DFT results

BuNH2 adsorbed on Si(100)-(2×1), with one H on each dimer atom, molecularly adsorbed at 0.85 per nm² by HSE06-D3//r2SCAN+rVV10 (remark: not checked against measurements) => ΔE<sub>ads</sub> (negative means binding) -0.42 eV
AlH3(NMe3) adsorbed on α-cristobalite SiO2(101) with 4.9 single silanols per nm², molecularly adsorbed at 0.61 per nm² by rev-vdW-DF2//r2SCAN+rVV10 (remark: the same calculation in r2SCAN+rVV10 missed its lab check) => ΔE<sub>ads</sub> (negative means binding) -0.82 eV
atomic O adsorbed on bare α-Al<sub>2</sub>O<sub>3</sub>(1-102), surface coverage 0.82 /nm² by rev-vdW-DF2//r2SCAN+rVV10 (remark: not checked against measurements) => ΔE<sub>ads</sub> (negative means binding) -2.13 eV, E<sub>ad</sub> referenced to 0.5 O<sub>2</sub> 0.95 eV
MeSH adsorbed on bare Ge(100), with buckled dimers (p(2×2)), molecularly adsorbed at 0.78 per nm² by rev-vdW-DF2//r2SCAN+rVV10 (remark: the same calculation in r2SCAN+rVV10 missed its lab check) => ΔE<sub>ads</sub> (negative means binding) -0.90 eV
Ti(OiPr)4 adsorbed on hydroxylated monoclinic HfO2(-111), with 2.3 terminal OH, 2.3 bridging OH and 2.3 H2O per nm², molecularly adsorbed at 0.57 per nm² by RPBE-D3//r2SCAN+rVV10 (remark: not checked against measurements; a bond of the surface opens) => ΔE<sub>ads</sub> (negative means binding) -1.65 eV
Hf(NMe2)4 adsorbed on Ru(0001), with a full layer of H in fcc hollows, molecularly adsorbed at 0.99 per nm² by rev-vdW-DF2 (remark: not checked against measurements; partly dissociated, with a bond stretched by over 18%; a bond of the surface opens) => ΔE<sub>ads</sub> (negative means binding) -1.32 eV
SiH2(NHtBu)2 adsorbed on bare anatase TiO2(101), molecularly adsorbed at 0.52 per nm² by ωB97M-V//r2SCAN+rVV10 (remark: not checked against measurements; at best metastable, as a reacted form is lower in r2SCAN+rVV10) => ΔE<sub>ads</sub> (negative means binding) -1.63 eV
SiMe3(OMe) adsorbed on β-Si3N4(0001) with 6.0 F and 6.0 NH per nm², molecularly adsorbed at 0.67 per nm² by RPA@PBEsol//r2SCAN+rVV10 (remark: not checked against measurements) => ΔE<sub>ads</sub> (negative means binding) -0.32 eV
F adatom on Mo(110) already carrying 10.7 C atoms/nm², in-plane cell area 1.12 nm² by rev-vdW-DF2 (remark: this method missed its lab check on clean surfaces; the surface itself rearranges; the layer rearranges into a lower form than its reference; may include a further rebuilding of the surface) => binding energy to the surface (negative if bound) -5.68 eV, E<sub>ads</sub> − E<sub>ads</sub>(clean surface), positive if weaker -0.49 eV